According to HSE06, Na2HgBrCl3 [Amm2] (remark: doubtful: it includes the strain energy of another functional's geometry) has an energy of mixing from Na2HgBr4 and Na2HgCl4 in the Cmmm structure of -6.662 meV/atom.